Calculations on an added Cu atom (bonded to 2 O at 1.82 to 1.87 Å and 1 H at 2.04 Å; 4.7 Å into the amorphous InGaZnO4 from the interface) at Cu on Ga's site with added H (charge -1; 3.7 Å into the amorphous InGaZnO4 from the interface) in a stack of amorphous SiO2 on amorphous InGaZnO4 (model 2) with DFT-HSE06 (remark: one small model of the interface; includes a wider rearrangement of the stack; a lower structure may be missing) yield an intrinsic-atomic-orbital (IAO) charge of Cu (ground state) of 0.73 e.